Compound & Theory & Remark & Electronic reaction energy [eV] & Reaction free energy with each gas at 1 bar (200 °C) [eV] & Reaction free energy with each gas at 1 bar (300 °C) [eV] & Reaction free energy with each gas at 1 bar (400 °C) [eV] \\
\hline
reaction Mo(N(CH3)2)4(g) + 2 N2H4(g) → Mo(s) + 8 HCN(g) + 12 H2(g) & optB88-vdW//rev-vdW-DF2 & this method missed its lab check, putting depositions too far uphill & 12.18 & -1.99 & -4.30 & -6.65 \\